DFT results

HgMg<sub>2</sub>Se<sub>2</sub>Te (Cmc2<sub>1</sub>, #36); SevenNet-0 (machine-learned potential); ΔE<sub>f</sub> -0.82 eV atom⁻¹
Sc<sub>5</sub>S<sub>2</sub> (001) (C2/c, #15), 12.4-Å-thick slab; r2SCAN meta-GGA; electronic density of states near the Fermi level (within about 0.2 eV) 1.091 states/eV per atom
Sc<sub>6</sub>BSe<sub>5</sub> (C2/m, #12), P<sub>Se</sub> (site 3 of 3), 1 out of 15; HSE06 hybrid DFT; electronic density of states near the Fermi level (within about 0.4 eV) 0.329 states/eV per atom
Ga<sub>2</sub>InTe<sub>3</sub>, neutral V<sub>Te</sub> (site 2 of 6) in a sheet, 36-atom supercell, elemental reference states; DFT (PBEsol); defect formation enthalpy ΔH<sub>f</sub> 2.16 eV
SnSi<sub>2</sub>Ge<sub>3</sub> (P-4m2, #115), C<sub>Ge</sub> (site 2 of 4), 1 out of 12; HSE06 hybrid DFT (remark: doubtful: it includes the strain energy of another functional's geometry); energy of substitution 2.10 eV
Ti<sub>3</sub>Si (Cmcm, #63), Al<sub>Si</sub>, 1 out of 8; r²SCAN+SOC; electronic density of states near the Fermi level (within about 0.4 eV) 0.892 states/eV per atom
GaZnHf<sub>4</sub> (P4/mcc, #124), Tl<sub>Ga</sub>, 1 out of 4; AM05; electronic density of states near the Fermi level (within about 0.4 eV) 1.171 states/eV per atom
AlPt<sub>2</sub>Ba<sub>2</sub> (10-10) (R-3m, #166), 3.8-Å-thick slab; DFT (PBEsol) (remark: doubtful: the cells may differ in a second way, such as a distortion that only some of them made, so their differences needn't come from the stated change); electron work function 2.39 eV
Ni<sub>7</sub>Fe<sub>5</sub> (C2/m, #12); HSE06 hybrid DFT; calculated E<sub>gap</sub> 0.00 eV
AsO<sub>2</sub> (Pnma, #62); HSEsol; calculated E<sub>gap</sub> 5.39 eV
Zr3Ta2Ge3 (P63/mcm), neutral Zr vacancy, 32-atom cell, from the pure elements; DFT (PBEsol); defect formation enthalpy ΔH<sub>f</sub> 3.14 eV
W2MoCo3 (Pmm2), neutral Mo-on-W antisite (next to 9 Co, 1 Mo and 2 W), 36-atom cell; HSE06 hybrid DFT; electronic density of states near the Fermi level (within about 0.4 eV) 0.696 states/eV per atom
Ba2Ag3Al4Sn (P-4m2), neutral Ag-on-Al antisite (site 2 of 3), 30-atom cell, from the pure elements; DFT (PBEsol) (remark: doubtful: it relaxed to a cell whose proportions differ from the given one's by over 8%); defect formation enthalpy ΔH<sub>f</sub> 0.36 eV
ordered Sr<sub>0.8</sub>Ca<sub>0.2</sub>O (110) (I4/m, #87), 11.3-Å-thick slab; r2SCAN meta-GGA; electron affinity χ 0.83 eV
V<sub>5</sub>S<sub>8</sub> (C2/m, #12); PBEsol+DMFT; calculated E<sub>gap</sub> 0.00 eV
AlGa<sub>2</sub>P<sub>2</sub>Sb (010) (Cm, #8), 8.0-Å-thick slab; HSE06 hybrid DFT; E<sub>surf</sub> 0.69 J/m2
GdAu2In (Fm-3m), (110) surface, 7.3 Å film; r2SCAN meta-GGA (remark: doubtful: it includes the strain energy of another functional's geometry); E<sub>surf</sub> 0.95 J/m2
YVOSe2 (C2/m), La substituting for Y, 1 in 6; DFT (PBEsol); energy of substitution -0.20 eV
ordered Cd<sub>0.6</sub>Hg<sub>0.4</sub>S<sub>0.6</sub>Se<sub>0.4</sub> (100) (C2, #5), 18.8-Å-thick slab; r²SCAN+rVV10; electron affinity χ 5.24 eV
cubic perovskite SrFeO3 (Pm-3m), Ge substituting for Fe, 12.5% Ge; r2SCAN meta-GGA; electronic density of states near the Fermi level (within about 0.4 eV) 0.133 states/eV per atom; DOS spin polarization near E<sub>F</sub> 36.64 %; cell spin magnetic moment 27.73 μB; largest on-site spin moment 3.500 μB
Zn<sub>12</sub>SiGe<sub>5</sub>O<sub>24</sub> (P1, #1); HSE06 hybrid DFT; electron effective mass 0.34 m₀
SnZn<sub>2</sub>Zr<sub>5</sub> (Fmmm, #69), neutral V<sub>Zn</sub> (site 1 of 2), 32-atom simulation cell; r2SCAN meta-GGA; electronic density of states near the Fermi level (within about 0.4 eV) 1.159 states/eV per atom
HfVSnS6 (Cm), sheet, 1 layer; r²SCAN+rVV10; ionisation energy 6.45 eV
AuCu2InSn4 (P-3m1), (10-10) surface, 11.3 Å film; DFT (PBEsol); electron work function 4.14 eV